formula & space group & system & functional & result \\
\hline
Ba$_2$MgSn$_6$ & P$\bar{3}$m1 & (11$\bar{2}$0) facet, 10.4 Å thick film & r2SCAN & mean distance to the nearest neighbour 3.083 Å; distance between the film's outermost nuclei 9.759 Å; shortest distance between two atoms 2.950 Å \\
Zr$_3$FeN & Cmcm & (110) facet, 12.5 Å thick film & r2SCAN & mean distance to the nearest neighbour 2.247 Å; distance between the film's outermost nuclei 11.30 Å; shortest distance between two atoms 2.093 Å \\
Ag8Cu & P-1 & (001) surface, 18.3 Å film & r2SCAN & mean distance to the nearest neighbour 2.777 Å; distance between the film's outermost nuclei 17.30 Å; shortest distance between two atoms 2.665 Å \\
Y2ScAu2 & P4/mbm & (100) surface, 11.9 Å film & r2SCAN & mean distance to the nearest neighbour 2.909 Å; distance between the film's outermost nuclei 10.55 Å; shortest distance between two atoms 2.833 Å \\
V$_8$Ir & I4/mmm & (110) facet, 6.3 Å thick film & r2SCAN & mean distance to the nearest neighbour 2.538 Å; distance between the film's outermost nuclei 4.259 Å; shortest distance between two atoms 2.513 Å \\
PtPd$_2$Te$_6$ & R$\bar{3}$ & (11$\bar{2}$0) facet, 10.5 Å thick film & r2SCAN & mean distance to the nearest neighbour 2.662 Å; distance between the film's outermost nuclei 9.179 Å; shortest distance between two atoms 2.648 Å \\
Fe$_4$Ni$_5$ & - & film, in (100) orientation,, ~11 Å thick ({110} of the parent cubic lattice), outermost Fe replaced by Ru & PBEsol & mean distance to the nearest neighbour 2.419 Å; height between the outermost atoms 9.972 Å; distance from a replaced site to the nearest atom of the rest of the film 2.456 Å \\
V$_4$Al$_5$ & I4/mmm & (001) facet, 5.3 Å thick film & r2SCAN & mean distance to the nearest neighbour 2.596 Å; distance between the film's outermost nuclei 3.892 Å; shortest distance between two atoms 2.467 Å \\
RbCoBiCl6 & P312 & (11-20) surface, 10.0 Å film & HSE06 & mean distance to the nearest neighbour 2.511 Å; distance between the film's outermost nuclei 9.948 Å; shortest distance between two atoms 2.209 Å \\
MnFe$_2$Ni$_3$ & Amm2 & (010) facet, 6.9 Å thick film & PBEsol & mean distance to the nearest neighbour 2.409 Å; distance between the film's outermost nuclei 5.488 Å; shortest distance between two atoms 2.367 Å \\
Mg$_5$Zr$_4$ & - & film, in (101) orientation,, ~8 Å slab cut parallel to {103} of the tetragonal parent structure, with Zn occupying the outermost Mg sites & PBEsol & mean distance to the nearest neighbour 2.789 Å; height between the outermost atoms 5.120 Å; distance from a replaced site to the nearest atom of the rest of the film 2.676 Å \\
Nb$_4$InTe$_4$Se$_4$ & F$\bar{4}$3m & (001) facet, 16.5 Å thick film & r2SCAN & mean distance to the nearest neighbour 2.616 Å; distance between the film's outermost nuclei 14.64 Å; shortest distance between two atoms 2.465 Å \\
Hf$_3$Nb$_2$C$_3$N$_2$ & - & film, in (110) orientation,, thickness ≈ 9 Å, indices referred to the ordered cell, B substituted for the outermost C & PBEsol & mean distance to the nearest neighbour 2.181 Å; height between the outermost atoms 7.173 Å; distance from a replaced site to the nearest atom of the rest of the film 2.259 Å \\
Rb$_2$CdFCl$_3$ & Immm & (100) facet, 11.1 Å thick film & HSE06 & mean distance to the nearest neighbour 2.690 Å; distance between the film's outermost nuclei 9.581 Å; shortest distance between two atoms 2.146 Å \\
GdPdBi & - & film, in (110) orientation,, t ≈ 12 Å, outermost Gd atoms replaced with La & PBEsol & mean distance to the nearest neighbour 2.828 Å; height between the outermost atoms 9.706 Å; distance from a replaced site to the nearest atom of the rest of the film 2.900 Å \\
YIrSn & Pnma & (001) facet, 11.9 Å thick film & r2SCAN & mean distance to the nearest neighbour 2.735 Å; distance between the film's outermost nuclei 10.54 Å; shortest distance between two atoms 2.673 Å \\